First-principles data

According to r2SCAN, Ce2PuTaN5 in Cmc2_1 has a formation enthalpy of -1.5 eV/atom.

At the r2SCAN level, KSc3Cr2O8(OH)6 in R-3m shows a formation enthalpy of -2.2 eV/atom.

At the r2SCAN level, β-lithium ammonium sulphate in Pna2_1 shows a formation enthalpy of -1.3 eV/atom.

At the r2SCAN level, Sc4WRu5 in P4/mmm shows a formation enthalpy of -0.5 eV/atom.

At the r2SCAN level, Cs2Hg5 in C2/m shows a formation enthalpy of -0.3 eV/atom.

According to r2SCAN, Ca3La2Pd2 in C2/m has a formation enthalpy of -0.5 eV/atom.

According to r2SCAN, Ba2Sr6Ca in C2/m has a formation enthalpy of 0.0 eV/atom.

At the r2SCAN+rVV10 level, Cs2LiSrBr5 in Cmc2_1 shows a formation enthalpy of -2.1 eV/atom.

At the r2SCAN level, Ba2Pt2In3 in C2/m shows a formation enthalpy of -0.7 eV/atom.

At the r2SCAN level, La2NiPN in P2_1/m shows a formation enthalpy of -1.3 eV/atom.

At the r2SCAN level, Li2Cd2SbP in R3m shows a formation enthalpy of -0.5 eV/atom.

According to r2SCAN, CaZrSiO5 in C2/c has a formation enthalpy of -3.4 eV/atom.